DFT results

Formula	Symmetry	Case	Theory	Remark	Result
hydroxylated monoclinic HfO₂(001) surface (7.6 bridging OH/nm²)	-	surface Hf atom (bonded to 6 O, and to Cl of the adsorbate; 1.1 Å below the adsorbate-free surface's top heavy atom) beside the adsorbed product of the step O-H* + HfCl4 → O-HfCl3* + HCl, coverage 0.95 per nm²	HSE06 ΔSCF on r²SCAN+rVV10 geometries	its lab check passed, but had no case like this; the product may have lower forms; less sure for a transition metal in a compound	core-level Hf 4f7/2 binding-energy shift (relative to the substrate's own line) -0.03 eV
copper–krypton neutral-atom pair in isolation	-	lowest electronic state found, the interaction energy over the bare nuclei's repulsion	scalar-relativistic r²SCAN	not checked against measurements	screening function (2 Å apart) 0.000133; screening function (2.2 Å apart) 5.03e-05; screening function (2.4 Å apart) 1.65e-05; screening function (2.6 Å apart) 3.11e-06
Co	#194	interstitial hydrogen diffusion, ferromagnetic, no tunneling, in the fastest direction, nearly isotropic	RPBE + harmonic transition-state theory	this method missed its lab check on activation energies	log10 of the diffusivity in m²/s (100 °C) -13.8; log10 of the diffusivity in m²/s (400 °C) -10.4; log10 of the diffusivity in m²/s (800 °C) -8.8; activation energy of diffusion (Arrhenius slope at 400 °C) 0.57 eV; log10 of the diffusion prefactor D0 in m²/s (400 °C) -6.1
WSi2	I4/mmm	Pt migration by the vacancy mechanism, on W's site, paired with a vacancy of W	RPBE on r²SCAN geometries	not checked against measurements; may not be converged with the cell's size	solute-vacancy binding energy (positive if they attract) 0.41 eV
W(110), with half a layer of O in threefold hollows (2×1)	-	reaction MoF6 → MoF5* + F*, 1.13 nm² cell, gas at 10 Pa	transition-state theory on optB88-vdW//r²SCAN+rVV10	r2SCAN+rVV10 missed its lab check on sticking probabilities; includes a rearrangement of the surface; other bonds change too; the product can fall back, so it assumes a further step that takes 1 s	log10 of the net rate per site in s⁻¹, ignoring competing reactions (150 °C) 0.5; log10 of the net rate per site in s⁻¹, ignoring competing reactions (250 °C) -0.4; log10 of the net rate per site in s⁻¹, ignoring competing reactions (350 °C) -2.3; log10 of the net rate per site in s⁻¹, ignoring competing reactions (450 °C) -3.8
bimolecular surface step on Al/Co-terminated CoAl(110) that takes Co(tmeda)Cl₂* + AlI₂* to Co(tmeda)Cl* + AlClI₂*	-	tmeda: tetramethylethylenediamine	rev-vdW-DF2	this method puts whole depositions too far uphill; a bond is so stretched that an adsorbate may be little more than its pieces; an adsorbate has partly split	reaction energy (each species adsorbed separately) -1.16 eV
amorphous 3:2:1 indium-gallium-zinc oxide	-	In atom (bonded to 5 O; 2.54 Å from the defect) at interstitial H (charge -1; as a hydroxyl; nearest metals Zn at 2.3 Å, In at 2.5 Å, Ga at 2.6 Å, In at 2.8 Å and In at 3.4 Å)	LAK on r²SCAN geometries	such values missed their lab check, which had only other elements; a learned potential made the glass; it may ionize in a larger cell; metals trap two of the electrons, and in HSE06 such forms are almost never as stable as charge +1	quadrupole coupling C_Q of ¹¹⁵In -134 MHz
CHCCHO/Cu(111)	-	-	detailed balance with unit sticking on rev-vdW-DF2	this method missed its lab check on binding energies	log10 of the desorption rate constant in s⁻¹ (200 °C) -0.1; log10 of the desorption rate constant in s⁻¹ (300 °C) 3.1; log10 of the desorption rate constant in s⁻¹ (400 °C) 5.3
amorphous 3:1:2 indium-gallium-zinc oxide	-	O atom (neighbours In at 2.05 Å (which has 4 O), In at 2.13 Å (6 O), In at 2.16 Å (5 O); 2.76 Å from the defect) at an O vacancy (charge +1; the missing O was bonded to 2 In and 1 Ga; nearest metals In at 1.9 Å, In at 2.1 Å, Ga at 2.3 Å, In at 3.3 Å and In at 3.7 Å)	LAK on r²SCAN geometries	not checked against measurements; a learned potential made the glass; it may ionize in a larger cell; this form is never the stable one in HSE06	isotropic ¹⁷O hyperfine coupling -47.3 MHz; principal ¹⁷O hyperfine value (smallest in size) -37.2 MHz; principal ¹⁷O hyperfine value (middle in size) -37.4 MHz; principal ¹⁷O hyperfine value (largest in size) -67.3 MHz
Ga₂O₃ (amorphous)	-	Ga atom (neighbours O at 1.87, 1.92, 1.92, 1.94 and 1.96 Å; nearest metal Ga at 2.84 Å; 4.3 Å from the defect) at interstitial H (charge 0; as a hydroxyl; nearest metals Ga at 2.1 Å, Ga at 2.4 Å, Ga at 2.6 Å, Ga at 2.9 Å and Ga at 3.4 Å)	LAK on r²SCAN geometries	a learned potential made the glass; this form is never the stable one in HSE06	net s spin on the atom (in its PAW sphere) 0.002 electrons; net p spin on the atom (in its PAW sphere) 0.000 electrons; net d spin on the atom (in its PAW sphere) 0.001 electrons
the reaction SiI3OH* → SiI2OH* + I* on Mo/Si-terminated tetragonal MoSi2(110)	-	-	harmonic transition-state theory on RPBE//rev-vdW-DF2	the barrier may be too low, as DFT didn't follow the whole path	log10 of the forward rate constant in s⁻¹ (200 °C) 11.1; log10 of the forward rate constant in s⁻¹ (300 °C) 11.3; log10 of the forward rate constant in s⁻¹ (400 °C) 11.4; log10 of the backward rate constant in s⁻¹ (300 °C, per site at unit coverages) 3.5; log10 of the reaction probability per collision from the gas (300 °C) 0.0
gaseous FCO	-	name: fluoroformyl radical	B2GP-PLYP-D3(BJ)//ωB97X-D3(BJ)	-	adiabatic ionization energy 9.34 eV
monolayer CuInP₂S₆ in the CuInP₂S₆-type structure	-	in a form with no polar shift, on its own relaxed lattice	r²SCAN+rVV10	not checked against measurements	energy relative to the polar form 244.12 meV per 10-atom cell
gas-phase dissociative ionization e⁻ + EtNH2 → NH2CH2CH2 + H⁺ + 2 e⁻	-	parent molecule: ethylamine	PBE0-D3(BJ)//ωB97X-D3(BJ)	-	thermochemical threshold energy at 0 K 17.79 eV
gaseous SnCl4(NH3)	-	name: amminetetrachlorotin	ωB97X-D3(BJ)	-	Sn-Cl distance (center to ligand) 2.317 Å; Sn-N distance 2.337 Å; smallest Cl-Sn-Cl angle 98 degrees; largest Cl-Sn-Cl angle 118 degrees; smallest Cl-Sn-N angle 82 degrees; largest Cl-Sn-N angle 180 degrees
CH₃OH* → CH₂OH* + H* on Cp-precovered Mo(110) (2.3 Cp/nm²)	-	1.75 nm² cell	harmonic transition-state theory on r²SCAN+rVV10//rev-vdW-DF2	the same calculation in rev-vdW-DF2 missed its lab check on clean surfaces' barriers	log10 of the forward rate constant in s⁻¹ (200 °C) 6.0; log10 of the forward rate constant in s⁻¹ (300 °C) 7.2; log10 of the forward rate constant in s⁻¹ (400 °C) 8.0; log10 of the backward rate constant in s⁻¹ (300 °C, per site at unit coverages) 0.7
amorphous 3:1:1 indium-gallium-zinc oxide	-	O atom (bonded to 2 In and 2 Zn; 3.83 Å from the defect) at interstitial H (charge -1; as H on metal; nearest metals Ga at 1.7 Å, In at 1.8 Å, Zn at 2.7 Å, In at 3.2 Å and In at 3.3 Å)	r²SCAN	such values missed their lab check; a learned potential made the glass; usually not the lowest form at this charge	quadrupole coupling C_Q of ¹⁷O 4.25 MHz; field-gradient asymmetry η 0.24
amorphous InGaZnO4 of low density (5.53 g/cm³)	-	O atom (bonded to 2 Ga and 1 Zn at 1.84 to 2.05 Å), defect-free, quenched sample 4	r²SCAN	such values missed their lab check; a learned potential made the glass	quadrupole coupling C_Q of ¹⁷O 4.82 MHz; field-gradient asymmetry η 0.35
perovskite-type SrTiO₃ co-doped on the Sr sublattice with 1 Bi and 1 Na per 4 formula units	-	lowest arrangement found, stress-free, space group Pm, pseudocubic axes a ≤ b ≤ c	PBEsol on r²SCAN+rVV10 geometries	not checked against measurements	mean Born effective charge of Sr along a 2.55 e; mean Born effective charge of Sr along b 2.60 e; mean Born effective charge of Sr along c 2.54 e; mean Born effective charge of Na along a 1.22 e; mean Born effective charge of Na along b 1.20 e; mean Born effective charge of Na along c 1.19 e
bimolecular gas-phase abstraction step H + VOCl₃ → VOCl₂ + HCl	-	-	ωB97M-V//ωB97X-D3(BJ)	-	Eckart tunneling factor at the highest transition state (100 °C) 2.5; Eckart tunneling factor at the highest transition state (200 °C) 1.7; Eckart tunneling factor at the highest transition state (300 °C) 1.5; Eckart tunneling factor at the highest transition state (400 °C) 1.3
BPSG with an atomic ratio B:P:Si = 3:2:14 (modeled as Si₂₈B₆P₄O₇₅)	-	reaction Si-O + H2 → Si-H + H-O of one molecule with one Si-O bond, lowest found in a search over such bonds	PBE0-D3(BJ) on r²SCAN+rVV10 geometries	barely checked against measurements; the glass is a bond-switching model; probably about 0.2 eV too low, to judge by coupled cluster on molecules; a higher saddle may lie on the way	transition-state energy (relative to the free gas and the empty glass) 1.61 eV
gas-phase reaction LaCp3(py) → LaCp3 + pyridine	-	py: pyridine	r²SCAN-D4//PBE0-D3(BJ)	not checked against measurements	bond dissociation enthalpy at 298 K 78.8 kJ/mol
OH-terminated amorphous Al₂O₃ (7.2 OH nm⁻²)	-	MoOF4 adsorbed, 1.11 nm² cell	optB88-vdW//r²SCAN+rVV10	not checked against measurements; one patch of a glass that a learned potential made; the reference surface relaxed to a lower form; the slab has a lower form	molecular adsorption energy (negative if bound) -1.94 eV
substitutional F on the O site in amorphous Ga-Zn-O (Ga:Zn = 5:1)	-	at an O site originally bonded to Ga at 1.85 Å, Ga at 1.85 Å, Ga at 1.89 Å	r²SCAN	a learned potential made the glass; not checked against measurements; one site in one model; the ion has left its site, so it's more like an interstitial near a neutral vacancy; a lower form of another sort isn't counted	transition level below conduction band (+1/-1) 0.05 eV
gas-phase reaction ZnMe(OSiMe3) → ZnMe + OSiMe3	-	-	a collision-limit estimate on ωB97M-V//PBE0-D3(BJ)	not checked against measurements; unsure, as CCSD(T) disagrees	log10 of an upper bound on the high-pressure rate constant in s⁻¹ (200 °C) -31.6; log10 of an upper bound on the high-pressure rate constant in s⁻¹ (300 °C) -22.9; log10 of an upper bound on the high-pressure rate constant in s⁻¹ (400 °C) -16.9
clean (110)-oriented RuAl surface	-	N atom (bonded to 2 C and Al) of intact adsorbed Al(NMe2)3, coverage 1.00 per nm²	PBEsol ΔSCF on r²SCAN+rVV10 geometries	not checked against measurements	core-level N 1s binding-energy shift (relative to N bonded to 2 C and Al in gaseous Al(NMe2)3, after adding the adsorbate-free surface's work function) -0.62 eV
gas-phase dissociative ionization e⁻ + GeMeI → GeMe⁺ + I + 2 e⁻	-	-	PBE0-D3(BJ)//ωB97X-D3(BJ)	not checked against measurements	thermochemical threshold energy at 0 K 9.97 eV
hydrolytic cleavage by liquid water of the Si–O bond in Si(NHSiH₃)(OSiH₃)(OH)-OSiH₃ (a molecular model of SiO_xN_y)	-	3 further explicit waters, in pure water, associative path	PBE0-D3(BJ)/SMD//B3LYP-D4	this method missed its lab check	Gibbs energy barrier at 25 °C (largest rise from the reactants or any minimum reached first) 76.3 kJ/mol; log10 of the Eyring rate per bond in s⁻¹ (25 °C, in pure water) -0.6
aqueous oxidation of the Si-P bond of SiH2(OH)-PH2 (a cluster model of phosphorus-doped silicon) by peracetic acid	-	3 further explicit waters, etchant at 1 mol/L, multistep oxidation	r²SCAN-D4/SMD//B3LYP-D4	this method missed its lab check	Gibbs energy of the fourth transition state relative to the separated reactants (Si-O forms, 25 °C) -284.2 kJ/mol; Gibbs energy of the fourth intermediate relative to the separated reactants (adduct after the oxidant has split, 25 °C) -308.9 kJ/mol; Gibbs energy of the product complex relative to the separated reactants (25 °C) -400.0 kJ/mol
LiPtIn2	Fm-3m	r2SCAN structure	HSE06 + Boltzmann transport with a constant mean free path	the same calculation in r2SCAN missed its lab check	apparent carrier density from the size of the mean Hall coefficient at 295 K 2.52 ×10²² cm⁻³; Hall mobility at 295 K per nm of mean free path 2.07 cm²/(V s)
fluorinated w-ZnO(101̄0) (11.9 F/nm²)	-	ligand transfer F* + NbCl5 → Cl* + NbFCl4, which hands Cl to a top Zn atom (originally bonded to 4 F and 1 O), 1.34 nm² cell	r²SCAN+rVV10	the surface is metastable, as it has a lower form	zero-point correction to the transition-state energy (relative to the separated reactants) 0.02 eV; zero-point correction to the reaction energy (from the separated reactants to the separated products) 0.00 eV
polar orthorhombic (Pca21) ZrO2 with Y on 6.25% of the cation sites and compensating vacancies on 1.56% of the O sites	-	(001) film at +2% biaxial strain, one quasi-random Zr30Y2O63 cell	LDA	not checked against measurements	lattice constant a 5.325 Å; lattice constant b 5.132 Å; lattice constant c 4.992 Å